First-principles data

* BaPbZr2O6 in No. 25, +1.6% [001] uniaxial strain, lateral dimensions fixed: DFT (PBE) electron effective mass m* 0.69 mₑ